Simulation summary

Compound, Symmetry, System, Theory, Remark, Result
trigonal ordered W0.5Mo0.5SeTe, #156, "arsenic substituting for selenium (next to 3 W), 25% As", HSE06, -, calculated gap between filled and empty levels 0.000 eV
Si8Ge7C, Pm, -, GGA-PBE, -, volume 20.5 Å³ per atom
orthorhombic Hf2PbBaO6, #38, -, GGA-PBE, doubtful, mean distance from Pb to its nearest neighbour 2.436 Å
orthorhombic ordered In0.5Ga0.5P, #31, "(110) surface plane, 7.1 Å film", PBE0@PBE, -, electron affinity 2.88 eV
TaNb3, Fm-3m, "(110) surface, 6.9 Å film", GGA-PBEsol, -, mean distance to the nearest neighbour 2.784 Å; distance between the film's outermost nuclei 4.541 Å; shortest distance between two atoms 2.765 Å
TiPtSi, Pnma, "(010) surface, 3.8 Å film", GGA-PBEsol, -, surface energy 2.35 J/m²
orthorhombic PbPdSr4, #31, "(100) surface plane, 8.0 Å film", GGA-PBE, -, electron affinity 2.65 eV
rock salt PbSe, #225, "neutral lithium at an interstitial site, 32-atom cell, Se-rich", r²SCAN, doubtful: it includes the strain energy of another functional's geometry, formation energy -0.74 eV
rhombohedral Be2PI, #160, "ultrathin sheet, 3 layers", LDA, doubtful, ionization potential 5.34 eV
monoclinic TiHf7C5, #8, -, WC, -, density of states within about 0.4 eV of the Fermi level 0.430 states/eV per atom
orthorhombic ZrGe2O6, #21, -, LDA, doubtful: it includes the strain energy of another functional's geometry, formation energy -2.37 eV per atom
monoclinic HgSnSe2, #8, "ultrathin sheet, 4 layers", PBE+D3(BJ), -, cleavage energy 0.51 J/m²